DFT results

crystal; space group; case; experiment; theory; remark; result
tetragonal Ga3AgAs2Se2; No. 115; magnesium-for-gallium substitution, Wyckoff 2f, x = 0.5, y = 0.5, z = 0.26; -; r²SCAN with HSE06 band edges; -; "transition level above valence band (0/-1) 0.05 eV; transition level below conduction band (0/-1) 0.89 eV"
4H-SiC; P63mc; Cr on C's site, site 2a at 0 0 0.19; SiC (4H, P63mc): defect level below the conduction band = 0.15 eV (for Cr, donor), defect level below the conduction band = 0.74 eV (for Cr, donor); r²SCAN with HSE06 band edges; further charges may be stable; "transition level above valence band (+3/+2) 0.30 eV; transition level below conduction band (+3/+2) 2.84 eV; transition level above valence band (+2/+1) 0.72 eV; transition level below conduction band (+2/+1) 2.42 eV; transition level above valence band (+1/0) 2.14 eV; transition level below conduction band (+1/0) 1.00 eV"